formula	case	method	remark	Cl 2p3/2 binding energy (referenced to the vacuum level of the adsorbate-free surface, calibrated to one measured line) [eV]
hydroxylated m-HfO$_2$($\bar{1}$11) slab with 2.3 singly coordinated and 2.3 bridge-bonded OH groups per nm² of surface	Cl atom (bonded to Si, and to Hf of the surface; one of 3 alike) of intact adsorbed Si2Cl6, coverage 0.76 per nm²	HSE06 ΔSCF on r2SCAN+rVV10 geometries	its lab check passed, but had no case like this; partly dissociated, with a bond stretched by over 18%; at best metastable, as a reacted form is lower	203.59
Si(100)-(2×1):Cl with Cl–Si–Si–Cl dimers	surface Cl atom (bonded to Al of the adsorbate; 2.6 Å above the adsorbate-free surface's top heavy atom) beside reacted AlMe3 (split into C2H6AlCl (with Cl from the slab, with no bond to the surface) and CH3 (on Si)), coverage 0.85 per nm²	HSE06 ΔSCF on r2SCAN+rVV10 geometries	its lab check passed, but had no case like this; other products may be lower	204.21